compound	space group	method	remark	computed band gap Eg [eV]
tetragonal Br6K2Se	P4/mnc	HSE06	-	2.47
monoclinic mercury aluminum chloride (HgAl2Cl8)	C2/c	HSE06	-	3.95
NaNpVCl6	P-31c	HSE06	-	3.78
monoclinic terbium copper tin sulfide (TbCuSnS3)	P2_1/m	HSE06	4f levels left out	2.01
FeNi15Sb4	P4/mmm	r2SCAN	-	0.00
hexagonal lithium dysprosium germanide (LiDyGe)	P-62m	HSE06	4f levels left out	0.00
monoclinic Ba2S2Se2Si	P2_1/m	HSE06	-	3.71
triclinic thallium actinium osmium oxide (TlAc2OsO8)	P-1	HSE06	-	1.42